Computed values

r²SCAN predicts that a sulfur dopant on an oxygen site adjacent to a vacant oxygen site in monoclinic gallium oxide (at O sites with 3 Ga neighbors (average 1.91 Å) and 4 Ga neighbors (average 2.01 Å), spin moment 0 μB in the +2 charge state and 1 μB in the +1 charge state, with the +1 charge state in a metastable structure) (remark: one charge is never the lowest (negative U); one charge would lose its carrier to a band; the host also self-traps holes; such values missed their lab check) has an emission FWHM at 0 K for hole capture in charge state +1 of 0.51 eV.
HSE06 gives a gallium dopant on an aluminum site adjacent to a vacant aluminum site in AlN (aluminum nitride) (net spin moment: 3 μB for charge 0, 2 μB for charge -1) (remark: such values missed their lab check) an emission FWHM at 0 K for hole capture in charge state -1 of 0.50 eV.
DD-r²SCAN predicts that an indium dopant on a hafnium site in o-hafnium oxide (space group Pca21) (net spin moment: 1 μB for charge -2, 0 μB for charge -3) (remark: one charge is never the lowest (negative U); the same atoms are lower as another defect; such values missed their lab check) has an emission FWHM at 0 K for hole capture in charge state -3 of 0.51 eV.
r²SCAN gives Mn on Al's site in alpha-Al2O3 (space group R-3c) (net spin 4 μB at charge 0 and 5 μB at charge -1) (remark: such values missed their lab check) a spectral width of the emission at T = 0 K (e⁻ capture, initial q = 0) of 0.77 eV and an emission FWHM at 0 K for hole capture in charge state -1 of 0.70 eV.
DD-r²SCAN predicts that substitutional gold adjacent to lithium at an interstitial site in Si (silicon) (net spin moment: 2 μB for charge 0, 1 μB for charge -1) (remark: the spin is unsure; such values missed their lab check) has an emission FWHM at 0 K for hole capture in charge state -1 of 0.10 eV.